{"compound": "S replacing Ti at the (011) twin boundary of C54-type TiSi2", "system": "0.88 solute atoms per nm², with a the shortest axis and c the longest", "method": "r2SCAN", "remark": "not checked against measurements", "minimum E_seg with respect to an equivalent bulk TiSi2 site (negative if bound) [eV]": -0.67}